Computed values

Within HSE, trigonal BaSr₂MgSi₂O₈ (space group P3̄m1, trigonal) is found to have a calculated lowest direct bandgap of 6.83 eV. Within HSEsol, tetragonal ordered MgTe₀.₂Se₀.₈ (space group I4̄m2, tetragonal) is found to have a calculated lowest direct bandgap of 2.90 eV, a calculated band gap with SOC of 2.64 eV, a crystallographic density Dx of 3.45 g/cm3 and an energy relative to the most stable decomposition products of 36 meV atom⁻¹.